First-principles data

- Ba2PdZn4Si3 in P-4m2: r²SCAN unscreened Drude ħω_p 3.47 eV, minimum unscreened plasma energy over polarizations 1.67 eV, lowest plasmon frequency 12.12 eV, percentage of solar radiation absorbed by an opaque slab 47 %, visible light transmission (VLT) through a 10 nm film 19 %, width of the hyperbolic frequency range 0.00 eV